First-principles data

Task: estimate the r²SCAN result for ordered Hf$_{0.75}$Ti$_{0.25}$S$_2$ in R$\bar{3}$m, No. 166.
Answer: hole mass (harmonic mean over directions) 0.385 m_e

Q: What does r2SCAN+D3(BJ)-ATM give for Ag$_2$AlGaS$_4$ in I$\bar{4}$, No. 82?
A: The hole mass (harmonic mean over directions) is 0.756 m_e, the highest zone-centre vibration of the computed cell is 440.6 cm⁻¹ and the energy of mixing from AgGaS2 and AgAlS2 in the I-42d structure is 1.242 meV/atom.

Q: What does r2SCAN+D4 give for ordered Mg$_{0.25}$Zn$_{0.75}$F$_2$ in Immm, No. 71 (remark: doubtful)?
A: The hole mass (harmonic mean over directions) is 2.397 m_e.

Q: What does rVV10 give for Bi$_4$SeS$_3$Te$_2$ in Pm, No. 6?
A: The hole mass (harmonic mean over directions) is 0.530 m_e, the highest zone-centre vibration of the computed cell is 216.8 cm⁻¹ and the energy of mixing from Bi2Se2Te and Bi2S2Te in the R-3m structure is 0.603 meV/atom.

Task: estimate the DFT-LDA result for CdZnAl4O8 in R3m (remark: doubtful).
Answer: hole mass (harmonic mean over directions) 2.012 m_e

Task: estimate the r²SCAN result for Li$_2$NbBiO$_6$ in R$\bar{3}$, No. 148.
Answer: hole mass (harmonic mean over directions) 1.956 m_e

Q: What does optPBE-vdW give for ordered WSe0.5S0.5Te in Pm, No. 6?
A: The hole mass (harmonic mean over directions) is 1.000 m_e and the energy of mixing from WSTe and WSeTe in the R3m structure is -2.648 meV/atom.

Task: estimate the r2SCAN+rVV10+SOC result for BeHg2ZnTe4 in Pmm2.
Answer: hole mass (harmonic mean over directions) 0.113 m_e

Q: What does r2SCAN+SOC give for CsZnTlCl$_4$ in I4mm, No. 107?
A: The hole mass (harmonic mean over directions) is 1.889 m_e.

Task: estimate the GGA-PBEsol result for ZnInAlS4 in I-4.
Answer: hole mass (harmonic mean over directions) 0.479 m_e, shear modulus (Hill average) 23.55 GPa, Young's modulus (Hill average) 59.48 GPa, elastic constant C11 60.35 GPa and elastic constant C12 28.99 GPa

Q: What does HSE give for KNa$_5$H$_4$F$_2$ in Cmmm, No. 65?
A: The hole mass (harmonic mean over directions) is 1.398 m_e.

Q: What does DFT-LDA give for NaHgBiBr$_3$Cl$_3$ in P1, No. 1?
A: The hole mass (harmonic mean over directions) is 1.941 m_e.

Task: estimate the r²SCAN result for Hf$_2$SnS$_4$Se$_2$ in Cm, No. 8.
Answer: hole mass (harmonic mean over directions) 0.967 m_e

Task: estimate the GGA-PBEsol result for TlGaCl3F3 in P1 (remark: doubtful).
Answer: hole mass (harmonic mean over directions) 1.897 m_e

Task: estimate the r²SCAN result for ZnCdAlGa$_3$O$_8$ in P$\bar{1}$, No. 2 (remark: doubtful).
Answer: hole mass (harmonic mean over directions) 1.963 m_e

Q: What does GGA-PBEsol give for Y2Ga2AlSb5 in R3m?
A: The hole mass (harmonic mean over directions) is 0.206 m_e.